Computed values

amorphous SnO2, reaction Sn-O + HBr → Sn-Br + H-O of one molecule with one Sn-O bond, at one 2.06 Å bond picked as typical, with the attacked Sn bonded to 5 O, and the leaving O to 3 Sn at angles of 119° and 131° to the bond; r2SCAN+rVV10 (remark: this method missed its lab check on reaction energies; a learned potential made the glass; other bonds change too; the search is unsure in glasses with a metal; the molecule falls apart with no barrier); ΔE$_{rxn}$ (vs. free molecule + empty glass, negative = favourable) 2.85 eV
InP (space group F-43m), Cu on In's site at the In core of the 90° Shockley partial, Burgers vector 1/6⟨112⟩, line along ⟨110⟩, glide plane (111), core structure: glide set, with the double-period reconstruction, one defect per 16.7 Å of line; DFT (r2SCAN) (remark: not checked against measurements); ε(+2/0) − E$_{VBM}$,bulk at the core 0.61 eV; ε(0/-1) − E$_{VBM}$ in the bulk 0.20 eV; ε(-1/-2) − E$_{VBM}$ in the bulk 0.51 eV